{"formula": "CoLi3N2", "sg": "#115", "xc": "r²SCAN", "net moment [μB/atom]": 0.00}
{"formula": "RbSrI3", "sg": "R-3", "xc": "r²SCAN+rVV10", "energy of formation [eV/atom]": -1.83}
{"formula": "ZrInCl4F", "sg": "#12", "xc": "HSE06", "calculated band gap [eV]": 3.71}
{"formula": "Y2CaH4O2", "sg": "#44", "xc": "r²SCANh", "calculated band gap [eV]": 3.64}
{"formula": "LiAuO2H2", "sg": "#72", "xc": "r²SCAN", "electronic permittivity": 4.13}
{"formula": "AlAu2Li", "sg": "#225", "xc": "r²SCAN", "net moment [μB/atom]": 0.00}
{"formula": "WRb2Cl6", "sg": "#139", "xc": "r²SCAN+rVV10", "energy of formation [eV/atom]": -1.73, "experimental value": "WRb2Cl6 (Fm-3m): formation enthalpy -1429 kJ/mol (single crystal, 298 K)"}
{"formula": "LiAlO2", "sg": "I41/amd", "xc": "r²SCAN", "electronic permittivity": 3.00, "lowest optical vibration [cm⁻¹]": 187, "highest vibration at Γ, with the longitudinal shift [cm⁻¹]": 860, "polar coupling factor 1/ε∞ − 1/ε0": 0.264}
{"formula": "rock-salt ZnO", "sg": "Fm-3m", "case": "carriers: electrons", "xc": "PBEsol, with the gap widened to HSE06's", "electronic permittivity with the gap widened to HSE06's": 4.6, "static permittivity with the gap widened to HSE06's": 27.2}
{"formula": "SrNaSb", "sg": "#189", "xc": "G₀W₀@r²SCAN (with r²SCAN's spin-orbit coupling added)", "calculated least direct gap by G0W0 with spin-orbit coupling [eV]": 1.84, "calculated excess of the least direct gap over the band gap by G0W0 with spin-orbit coupling [eV]": 0.00}
{"formula": "WNb5", "sg": "#164", "xc": "anisotropic Eliashberg theory in PBEsol", "superconducting temperature by anisotropic Eliashberg theory [K]": 7.5}
{"formula": "niobium dioxide chloride", "sg": "#62", "xc": "PBE+D3", "net moment [μB/atom]": 0.00}